1. monoclinic SbNS2F6 (C2/m): r2SCAN+rVV10 nearest neighbours (N–S) 1.49 Å, nearest neighbours (Sb–F) 1.89 Å
2. tetragonal CeOI (P4/nmm): r2SCAN+rVV10 nearest neighbours (Ce–O) 2.36 Å, nearest neighbours (Ce–I) 3.45 Å
3. monoclinic Fe3Rh4Ir2 (C2/m): r²SCAN nearest neighbours (Fe–Rh) 2.62 Å, nearest neighbours (Fe–Ir) 2.63 Å
4. ScMgGe (P-62m): r²SCAN nearest neighbours (Mg–Ge) 2.69 Å, nearest neighbours (Sc–Ge) 2.86 Å
5. monoclinic BiCdO2I (P21/m): r2SCAN+rVV10 nearest neighbours (Bi–O) 2.14 Å, nearest neighbours (Cd–O) 2.27 Å, nearest neighbours (Cd–I) 2.87 Å
6. tetragonal YMgGa3 (I-4m2): r²SCAN nearest neighbours (Ga–Ga) 2.42 Å, nearest neighbours (Mg–Ga) 2.65 Å, nearest neighbours (Y–Ga) 3.18 Å
7. hexagonal Na2TcH9 (P-62m): r²SCAN nearest neighbours (Tc–H) 1.64 Å, nearest neighbours (Na–H) 2.38 Å
8. quadruple perovskite PrCu3Mn4O12: r2SCAN+U nearest neighbours (Mn–O) 1.93 Å, nearest neighbours (Cu–O) 1.96 Å, nearest neighbours (Pr–O) 2.57 Å
9. orthorhombic ZrPtAl2 (Cmcm): r²SCAN nearest neighbours (Pt–Al) 2.51 Å, nearest neighbours (Zr–Pt) 2.77 Å
10. orthorhombic HfTe (Pnma): r²SCAN nearest neighbours (Hf–Te) 2.88 Å
11. tetragonal Ta2NbAu2 (I4/mmm): r²SCAN nearest neighbours (Ta–Au) 2.83 Å, nearest neighbours (Ta–Nb) 2.85 Å
12. monoclinic C4H10O6Zn (C2/c): r2SCAN+rVV10 nearest neighbours (H–O) 0.99 Å, nearest neighbours (H–C) 1.09 Å, nearest neighbours (C–O) 1.26 Å, nearest neighbours (Zn–O) 1.99 Å
13. rhombohedral Ra2La2NiW2O12 (R-3m): r2SCAN+U nearest neighbours (W–O) 1.85 Å, nearest neighbours (Ni–O) 2.05 Å, nearest neighbours (La–O) 2.61 Å, nearest neighbours (Ra–O) 2.89 Å
14. orthorhombic ScNiAl4 (Pmma): r²SCAN nearest neighbours (Ni–Al) 2.30 Å, nearest neighbours (Sc–Ni) 2.79 Å
15. triclinic K2LiIF6 (P-1): r²SCAN nearest neighbours (Li–F) 1.79 Å, nearest neighbours (I–F) 2.03 Å, nearest neighbours (K–F) 2.56 Å
16. rhombohedral Mg2Al3VS8 (R-3m): r²SCAN nearest neighbours (Mg–S) 2.42 Å, nearest neighbours (Al–S) 2.43 Å, nearest neighbours (V–S) 2.46 Å
17. triclinic KSbH2Br8 (P-1): r2SCAN+rVV10 nearest neighbours (H–Br) 1.45 Å, nearest neighbours (Sb–Br) 2.57 Å, nearest neighbours (K–Br) 3.26 Å
18. orthorhombic LuCm3V4O16 (C222): r²SCAN nearest neighbours (V–O) 1.71 Å, nearest neighbours (Lu–O) 2.27 Å, nearest neighbours (Cm–O) 2.34 Å
19. TlGeBrF2 (P21/m): r2SCAN+rVV10 nearest neighbours (Ge–F) 1.83 Å, nearest neighbours (Ge–Br) 2.63 Å, nearest neighbours (Tl–F) 2.76 Å
20. NiOsF6 (R-3): r2SCAN+U nearest neighbours (Os–F) 1.95 Å, nearest neighbours (Ni–F) 2.00 Å
21. orthorhombic Pd2NiGa (Fmmm): r²SCAN nearest neighbours (Ni–Ga) 2.48 Å, nearest neighbours (Pd–Ga) 2.60 Å
22. monoclinic C4H12I5N (C2/c): r2SCAN+rVV10 nearest neighbours (C–H) 1.09 Å, nearest neighbours (C–N) 1.49 Å, nearest neighbours (I–I) 2.84 Å
23. Sr2Pd3Ge5 (Ibam): r²SCAN nearest neighbours (Pd–Ge) 2.51 Å, nearest neighbours (Sr–Ge) 3.18 Å
24. TiFeNiRh (Pmmm): r²SCAN nearest neighbours (Fe–Ni) 2.58 Å, nearest neighbours (Ti–Rh) 2.58 Å